Ge-doped m-Hf₀.₅Zr₀.₅O₂ (P21/c), 9.38 cat% Ge, stress-free, Zr₁₅Hf₁₄Ge₃O₆₄ SQS supercell, one configuration / DFT-r2SCAN (remark: not checked against measurements) / shortest edge of the pseudocubic cell: 5.106 Å / middle edge of the pseudocubic cell: 5.121 Å / longest edge of the pseudocubic cell: 5.365 Å
Pbcn-phase HfO₂ with La and Nb substituting 6.25% and 6.25% of the cations, respectively, stress-free, Hf₂₈La₂Nb₂O₆₄ SQS supercell, one configuration / DFT-r2SCAN (remark: not checked against measurements) / shortest edge of the pseudocubic cell: 4.952 Å / middle edge of the pseudocubic cell: 5.236 Å / longest edge of the pseudocubic cell: 5.748 Å
HfO₂ in the tetragonal P42/nmc structure with La replacing 6.25% of the cations, charge-balanced by vacancies on 1.56% of the O sites, stress-free, Hf₃₀La₂O₆₃ SQS supercell, one configuration / DFT-HSE06 (remark: not checked against measurements; the tetragonal cell is distorted, and is tetragonal only on average) / shortest edge of the pseudocubic cell: 5.125 Å / middle edge of the pseudocubic cell: 5.135 Å / longest edge of the pseudocubic cell: 5.166 Å
polar Pca2₁ orthorhombic HfO₂, coherent with the (001) plane of the polar phase at -1% biaxial strain, in its own most stable orientation / DFT-r2SCAN (remark: not checked against measurements) / shortest edge of the pseudocubic cell: 4.980 Å / middle edge of the pseudocubic cell: 5.091 Å / longest edge of the pseudocubic cell: 5.194 Å
3.12 cat.% Ge-doped tetragonal Hf₀.₅Zr₀.₅O₂ (P42/nmc) with 3.12% uncompensated O vacancies per O site, stress-free, Zr₁₆Hf₁₅GeO₆₂ SQS supercell, one configuration / DFT-PBEsol (remark: not checked against measurements) / shortest edge of the pseudocubic cell: 5.057 Å / middle edge of the pseudocubic cell: 5.060 Å / longest edge of the pseudocubic cell: 5.170 Å
Ca/Nb co-substituted Hf₀.₅Zr₀.₅O₂ (monoclinic, P21/c) with cation fractions of 6.25% and 12.5%, respectively, stress-free, Hf₁₃Zr₁₃Nb₄Ca₂O₆₄ SQS supercell, one configuration / DFT (LDA) (remark: not checked against measurements) / shortest edge of the pseudocubic cell: 5.064 Å / middle edge of the pseudocubic cell: 5.159 Å / longest edge of the pseudocubic cell: 5.217 Å
In/Nb co-doped tetragonal ZrO₂ (P42/nmc) with 6.25% In and 6.25% Nb on the cation sites, stress-free, Zr₂₈In₂Nb₂O₆₄ SQS supercell, one configuration / DFT (LDA) (remark: not checked against measurements) / shortest edge of the pseudocubic cell: 5.030 Å / middle edge of the pseudocubic cell: 5.033 Å / longest edge of the pseudocubic cell: 5.137 Å
vacancy-compensated Al-doped HfO₂ in the antipolar Pbca structure, 6.25% Al on cation sites, 1.56% V_O on O sites, epitaxially strained to the (111) plane of the polar phase at +3% biaxial strain, in its own lowest-energy orientation, single Hf₃₀Al₂O₆₃ SQS / DFT-r2SCAN (remark: not checked against measurements) / shortest edge of the pseudocubic cell: 5.067 Å / middle edge of the pseudocubic cell: 5.088 Å / longest edge of the pseudocubic cell: 5.286 Å
tetragonal polymorph of ZrO₂ (P42/nmc) with silicon replacing 6.25% of the host cations, epitaxially strained to the (111) plane of the polar phase at -1% biaxial strain, in its own lowest-energy orientation, single Zr₃₀Si₂O₆₄ SQS / DFT (LDA) (remark: not checked against measurements) / shortest edge of the pseudocubic cell: 5.008 Å / middle edge of the pseudocubic cell: 5.012 Å / longest edge of the pseudocubic cell: 5.160 Å
ZrO₂ + 6.25 at.% Ge (cation basis), orthorhombic Pbca, antipolar, epitaxially strained to the (001) plane of the polar phase at -1% biaxial strain, in its own lowest-energy orientation, single Zr₃₀Ge₂O₆₄ SQS / DFT (LDA) (remark: not checked against measurements) / shortest edge of the pseudocubic cell: 4.948 Å / middle edge of the pseudocubic cell: 5.030 Å / longest edge of the pseudocubic cell: 5.176 Å
Ge-doped m-Hf₀.₂₅Zr₀.₇₅O₂ (P21/c), 6.25 cat% Ge, stress-free, Zr₂₃Hf₇Ge₂O₆₄ SQS supercell, one configuration / DFT-HSE06 (remark: not checked against measurements) / shortest edge of the pseudocubic cell: 5.126 Å / middle edge of the pseudocubic cell: 5.139 Å / longest edge of the pseudocubic cell: 5.347 Å
calcium-doped ZrO₂, monoclinic P21/c polymorph, 3.12% cation-site substitution, 1.56% of O sites vacant as compensation, epitaxially strained to the (111) plane of the polar phase at +3% biaxial strain, in its own lowest-energy orientation, single Zr₃₁CaO₆₃ SQS / DFT (LDA) (remark: not checked against measurements) / shortest edge of the pseudocubic cell: 4.955 Å / middle edge of the pseudocubic cell: 5.109 Å / longest edge of the pseudocubic cell: 5.326 Å